Computed values

compound	symmetry	case	method	remark	result
VTaCSi	R3m	-	PBEsol	-	electronic DOS in a window of about ±0.2 eV centered on the Fermi energy 0.893 states/eV per atom; mean carrier speed at the Fermi energy 3.496 10⁵ m/s
Bi2Sb2STe5	C2/m	-	PBE+D3(BJ)	without LO-TO splitting	highest phonon wavenumber at q = 0 (without LO–TO splitting) 171 1/cm
Co2PtPd	Cmmm	ferromagnetic (001) planes stacked antiferromagnetically	PBE	-	net spin moment 0.00 μ_B/atom
TiSiO4	P63	on the lattice of GeSiO4	r2SCANh	-	computed min. direct gap 5.742 eV
ZrNb2N3	Immm	-2% (001) biaxial strain	LDA	-	electronic DOS in a window of about ±0.2 eV centered on the Fermi energy 0.319 states/eV per atom
Li2TaNbO6	R3	+2.25% biaxial strain in the (0001) plane	AM05	-	computed min. direct gap 3.470 eV
Ca6SnGeO2	P4/mmm	-	PBEsol	-	bulk modulus B0 62 GPa
Hf3Zr2N5	I4/mmm	strained +2.25% in shear between [100] and [001]	PBEsol	-	mean distance to the closest neighbouring atom 2.240 Å; shortest bond length from Hf to its first coordination sphere 2.227 Å; longest Hf bond length in the first coordination shell 2.257 Å